Calculated properties

| Compound | Symmetry | Case | Theory | Remark | ΔEf [eV] |
|---|---|---|---|---|---|
| hexagonal HfWN2 | No. 187 | neutral nitrogen vacancy, 36-atom supercell, referenced to the pure elements | PBE | - | 1.04 |
| SiGe | P21 | neutral Si vacancy (site 7 of 8), 32-atom cell, Ge-rich | PBE | doubtful | 2.61 |
| trigonal TiMoN2 | No. 156 | neutral molybdenum vacancy (site 1 of 2), 32-atom supercell, referenced to the pure elements | PBEsol | - | 2.46 |
| orthorhombic HfZrAl | No. 46 | neutral hafnium on the zirconium site, 24-atom supercell, referenced to the pure elements | LDA | - | 0.10 |
| trigonal MoSi3C4 | No. 156 | neutral silicon on the molybdenum site, 32-atom supercell, referenced to the pure elements | r2SCAN | - | -0.53 |
| rhombohedral GaZnAlO4 | No. 160 | neutral oxygen vacancy (next to 1 Ga and 3 Zn), 28-atom supercell, referenced to the pure elements | PBE | doubtful: it includes the strain energy of another functional's geometry | 3.06 |
| tetragonal Ti2ReB2 | No. 127 | neutral boron self-interstitial, 30-atom supercell, referenced to the pure elements | r2SCAN | doubtful: it includes the strain energy of another functional's geometry | 2.70 |
| rhombohedral ordered In0.5Al0.5Sb | No. 160 | neutral antimony vacancy (next to 3 Al and 1 In), 28-atom supercell, referenced to the pure elements | r2SCAN | - | 3.60 |
| In2Al5AsSb6 | P1 | neutral In-on-Sb antisite (site 5 of 6), 28-atom cell, from the pure elements | PBEsol | - | 1.83 |
| trigonal ordered Mg0.5Cd0.5Te | No. 156 | neutral cadmium vacancy, 36-atom supercell, referenced to the pure elements | BLYP | doubtful: it includes the strain energy of another functional's geometry | 1.80 |
| rock-salt YSe | Fm-3m | neutral Se interstitial, 32-atom cell, Y-rich | PBEsol | doubtful | 5.95 |
| orthorhombic ordered CuIn0.5Al0.5O2 | No. 58 | neutral copper vacancy, 32-atom supercell, referenced to the pure elements | PET-OMat-S (machine-learned potential) | - | 0.85 |